Computed values

* isolated neutral B–Pb atom pair, lowest electronic state found, unrestricted calculation: scalar-relativistic r²SCAN expectation value of S² (0.2 Å apart) 0.75, expectation value of S² (0.25 Å apart) 0.75, expectation value of S² (0.3 Å apart) 0.76, expectation value of S² (0.35 Å apart) 0.76, expectation value of S² (0.4 Å apart) 0.75, expectation value of S² (0.45 Å apart) 0.75
* an isolated pair of neutral As and In atoms, lowest electronic state found, spin-unrestricted: scalar-relativistic r²SCAN expectation value of S² (0.7 Å apart) 0.73, expectation value of S² (0.8 Å apart) 0.00, expectation value of S² (0.9 Å apart) 0.00, expectation value of S² (1 Å apart) 0.00, expectation value of S² (1.1 Å apart) 0.00, expectation value of S² (1.2 Å apart) 0.00
* isolated neutral Sc–Lu atom pair, lowest electronic state found, unrestricted calculation: scalar-relativistic r²SCAN expectation value of S² (2.2 Å apart) 6.03, expectation value of S² (2.4 Å apart) 6.04
* isolated neutral Sc–Fe atom pair, lowest electronic state found, unrestricted calculation: scalar-relativistic r²SCAN expectation value of S² (1.8 Å apart) 1.14
* isolated neutral H–S atom pair, lowest electronic state found, unrestricted calculation: scalar-relativistic r²SCAN expectation value of S² (0.05 Å apart) 0.76, expectation value of S² (0.07 Å apart) 0.76, expectation value of S² (0.1 Å apart) 0.76, expectation value of S² (0.125 Å apart) 0.76, expectation value of S² (0.15 Å apart) 0.76, expectation value of S² (0.2 Å apart) 0.76
* an isolated pair of neutral P and Y atoms, lowest electronic state found, spin-unrestricted: scalar-relativistic r²SCAN expectation value of S² (0.2 Å apart) 0.00, expectation value of S² (0.25 Å apart) 0.00, expectation value of S² (0.3 Å apart) 0.00, expectation value of S² (0.35 Å apart) 0.00, expectation value of S² (0.4 Å apart) 0.00, expectation value of S² (0.45 Å apart) 0.00
* an isolated pair of neutral K and Lu atoms, lowest electronic state found, spin-unrestricted: scalar-relativistic r²SCAN expectation value of S² (1.3 Å apart) 1.01, expectation value of S² (1.4 Å apart) 1.01, expectation value of S² (1.5 Å apart) 2.01, expectation value of S² (1.6 Å apart) 2.01, expectation value of S² (1.8 Å apart) 2.04, expectation value of S² (2 Å apart) 2.02
* isolated neutral N–Y atom pair, lowest electronic state found, unrestricted calculation: scalar-relativistic r²SCAN expectation value of S² (0.15 Å apart) 2.00, expectation value of S² (0.2 Å apart) 2.00, expectation value of S² (0.25 Å apart) 6.00, expectation value of S² (0.3 Å apart) 2.00, expectation value of S² (0.35 Å apart) 2.01, expectation value of S² (0.4 Å apart) 2.01